First-principles data

When Y3Sc2AlN6 (#65) is calculated with B3PW91, the calculated smallest direct gap is 1.721 eV.